First-principles data

* Ni$_3$Th$_3$As$_4$ (space group I$\bar{4}$3d, no. 220): r2SCAN meta-GGA G-modulus 72 GPa, E 181 GPa
* MgRuO4 (space group Cmmm): r2SCAN meta-GGA G-modulus 78 GPa, E 201 GPa
* ZnLi$_2$SiTe$_4$ (space group I$\bar{4}$2m, no. 121): r2SCAN+rVV10 G-modulus 14 GPa, E 36 GPa
* CdBa$_2$Se$_3$ (space group Pnma, no. 62): r2SCAN meta-GGA G-modulus 21 GPa, E 54 GPa
* Bi$_2$Ge$_3$S$_6$ (space group R3m, no. 160): r2SCAN+rVV10 G-modulus 19 GPa, E 47 GPa
* CdAg$_2$GeSe$_2$S$_2$ (space group C2, no. 5): r2SCAN+rVV10 G-modulus 14 GPa, E 39 GPa
* half-Heusler BiNiY (space group F$\bar{4}$3m, no. 216): r2SCAN+rVV10 G-modulus 57 GPa, E 141 GPa
* Ga$_2$SrTe$_2$Se$_2$ (space group Cccm, no. 66): r2SCAN+rVV10 G-modulus 15 GPa, E 40 GPa
* ZrBi$_7$Sb$_{24}$Se$_{48}$ (space group Cm, no. 8): r2SCAN+rVV10 G-modulus 11 GPa, E 30 GPa
* Ir$_2$Tc (space group Cmcm, no. 63): r2SCAN meta-GGA G-modulus 199 GPa, E 506 GPa
* Pt$_9$Y$_2$Ge$_3$ (space group C2/c, no. 15): r2SCAN meta-GGA G-modulus 45 GPa, E 125 GPa
* cubic perovskite TaThN$_3$: r2SCAN meta-GGA G-modulus 151 GPa, E 379 GPa
* Al$_2$MgCa$_4$Si$_3$O$_{14}$ (space group P1, no. 1): r2SCAN+rVV10 G-modulus 48 GPa, E 125 GPa
* Ge6HoMn6 (space group P6/mmm): r2SCAN meta-GGA G-modulus 98 GPa, E 237 GPa
* anti-CdI2-type ditantalum carbide: r2SCAN+rVV10 G-modulus 152 GPa, E 385 GPa
* Pt$_3$Ta$_2$Se$_8$ (space group Pbam, no. 55): r2SCAN+rVV10 G-modulus 22 GPa, E 56 GPa
* KFeTi3O8 (space group Cm): r2SCAN+U G-modulus 44 GPa, E 119 GPa
* Ta2NbAu2 (space group I4/mmm): r2SCAN meta-GGA G-modulus 71 GPa, E 190 GPa
* Ta$_2$AlO$_6$ (space group P4$_2$/mnm, no. 136): r2SCAN meta-GGA G-modulus 131 GPa, E 336 GPa
* NdMg12 (space group I4/mmm): r2SCAN meta-GGA G-modulus 32 GPa, E 75 GPa
* Ir$_3$NiLa$_4$ (space group Pmm2, no. 25): r2SCAN meta-GGA G-modulus 22 GPa, E 59 GPa
* barium pentatitanate (space group P2$_1$/c, no. 14): r2SCAN meta-GGA G-modulus 71 GPa, E 183 GPa
* LaRhGe3 (space group I4mm): DFT (PBEsol) G-modulus 51 GPa, E 133 GPa
* Co$_{15}$Ba$_{16}$SbO$_{48}$ (space group P$\bar{1}$, no. 2): r2SCAN+U G-modulus 27 GPa, E 74 GPa
* CaGaAlSe4 (space group P4/nbm): r2SCAN+rVV10 G-modulus 23 GPa, E 58 GPa
* HfMoN (space group P4/nmm): r2SCAN meta-GGA G-modulus 157 GPa, E 394 GPa
* Al$_2$MgSe$_2$S$_2$ (space group R$\bar{3}$m, no. 166): r2SCAN meta-GGA G-modulus 19 GPa, E 47 GPa
* ErPO4 (space group I41/amd): r2SCAN meta-GGA G-modulus 73 GPa, E 191 GPa
* Ag2BeS4Si (space group I-4): r2SCAN+rVV10 G-modulus 21 GPa, E 59 GPa
* Zn$_3$CdSe$_4$ (space group Pmn2$_1$, no. 31): r2SCAN+rVV10 G-modulus 24 GPa, E 64 GPa
* NbTaO$_4$ (space group C2/m, no. 12): r2SCAN meta-GGA G-modulus 112 GPa, E 286 GPa
* Au$_2$Mn (space group I4/mmm, no. 139): r2SCAN meta-GGA G-modulus 33 GPa, E 92 GPa